Calculated properties

triclinic Fe2F5 [No. 2]; r2SCAN+U; atomic volume 15 Å³ per atom